C₄H₁₂I₃O₂S₂Tl [C2/c, #15] by r²SCAN+rVV10 => E_f -0.3 eV per atom
Br₂F₄K₂Se [I4/mmm, #139] by r2SCAN meta-GGA => V/N 22 Å^3/atom
BrCs₄FH₂ [Imma, #74] by r²SCAN+rVV10 => average net Bader charge per Cs atom 0.81 e, average net Bader charge per H atom -0.77 e, average net Bader charge per Br atom -0.81 e, average net Bader charge per F atom -0.89 e
InPd₂Sc₂ [P4/mbm, #127] by r2SCAN meta-GGA => bare conduction-electron plasma energy Ep 3.52 eV, minimum principal-axis bare plasma energy ħω_p,min 2.79 eV, lowest plasmon energy 11.84 eV, plasmonic quality factor −ε1/ε2 at 633 nm 0.23, solar-weighted absorptance of an optically thick sample 39 %, visible light transmission (VLT) through a 10 nm film 28 %
HfPt₉Sn₂ [P4/mmm, #123] by r2SCAN meta-GGA => reflectance dip wavelength 700 nm, R at the reflectance dip 54 %
Cl₄CuLi [P2₁/c, #14] by r²SCAN+rVV10 => average net Bader charge per Li atom 0.91 e, average net Bader charge per Cu atom 1.03 e, average net Bader charge per Cl atom -0.48 e
AuI₃K [P2₁/c, #14] by r²SCAN+rVV10 => dE_g/dP -228 meV/GPa, theoretical bandgap volume deformation potential αV 3.22 eV, theoretical derivative of the smallest direct gap with respect to ln V 3.02 eV, bulk modulus (K) 14.1 GPa
RbCu2CrS4 [Ama2] by r2SCAN meta-GGA => Cr–S nearest-neighbor distance 2.13 angstrom, Cu–S nearest-neighbor distance 2.27 angstrom, Rb–S nearest-neighbor distance 3.40 angstrom
Cl₁₂Rb₃Sn₄ [Im-3, #204] by r²SCAN+rVV10 => E_f -1.5 eV per atom
Cu₃Mg₂O₆Sb [R-3c, #167] by r²SCAN shifted to the HSE06 gap => ordinary refractive index at 589 nm 2.27, refractive index nc at 589 nm 2.02
AsLaNi [P-6m2, #187] by r2SCAN meta-GGA => ħω_p 2.19 eV, Fermi velocity vF (rms) 3.53 ×10⁵ m/s, product of resistivity and mean free path 38.4 ×10⁻¹⁶ Ω m², min. plasma freq. 1.08 eV, max. plasma freq. 2.57 eV, best-axis ρλ 28.2 ×10⁻¹⁶ Ω m²
FeHf₃Ru₄ [P4/mmm, #123] by r2SCAN meta-GGA (remark: metallic, and in good metals electrons carry most of the heat) => bulk-to-shear modulus ratio 2.00, longitudinal acoustic velocity 5.22 km/s, transverse wave speed cT 2.86 km/s, average acoustic velocity 3.19 km/s, Debye temp. 376 K, minimum lattice thermal conductivity 0.96 W/(m·K)
ordered Mg₀.₅Hg₀.₅S [Pna2₁, #33] by r2SCAN meta-GGA => theoretical energy gap 1.8 eV
Ag₃Ba₂In₄Zn [P-4m2, #115] by r2SCAN meta-GGA => abs(CQ) for Zn 1.96 MHz, highest Zn NQR frequency 0.589 MHz
B₂CRh₂Y [I4/mmm, #139] by r2SCAN meta-GGA => lightness (L*) 76, CIE 1976 a* coordinate 0.00, b* value -1, C*ab 1
InMg₃Rh₂ [Cmmm, #65] by r2SCAN meta-GGA => imaginary part of the interband dielectric function at 3 eV 10, imaginary part of the interband dielectric function at 5 eV 7.2